[r2SCAN meta-GGA] strontium lanthanum tungsten nitride Sr3LaWN5 (P2/c): total magnetic moment per atom = 0.00 μ_B/atom
[DFT (PBEsol)] W3MnC4 (P-6m2): total magnetic moment per atom = 0.00 μ_B/atom
[r2SCAN meta-GGA] HfVFeC (P4mm) (remark: the magnetic order is undecided): total magnetic moment per atom = 0.17 μ_B/atom
[r2SCAN meta-GGA] NiGe4 (P3121): total magnetic moment per atom = 0.00 μ_B/atom
[r2SCAN meta-GGA] intermetallic ScMoCrMn3 (P6_3mc): total magnetic moment per atom = 0.00 μ_B/atom
[r²SCAN+U] IrV2O5 (Pmn21) (remark: the magnetic order is undecided): total magnetic moment per atom = 0.26 μ_B/atom
[r2SCAN meta-GGA] NiGa3O3 (P63/m): total magnetic moment per atom = 0.00 μ_B/atom
[r2SCAN meta-GGA] intermetallic Mg2CrAu (P4/mmm): total magnetic moment per atom = 0.06 μ_B/atom
[r²SCAN+rVV10] Ge1 Hg1 Te4 Tl2 (I-42m): total magnetic moment per atom = 0.00 μ_B/atom
[r2SCAN meta-GGA] ScSbO4 (I41md): total magnetic moment per atom = 0.00 μ_B/atom
[r2SCAN meta-GGA] indium oxide In3O4 (Fd-3m): total magnetic moment per atom = 0.00 μ_B/atom
[r²SCAN+U] chromium uranium oxide Cr2UO6 (P4_2/mnm): total magnetic moment per atom = 0.67 μ_B/atom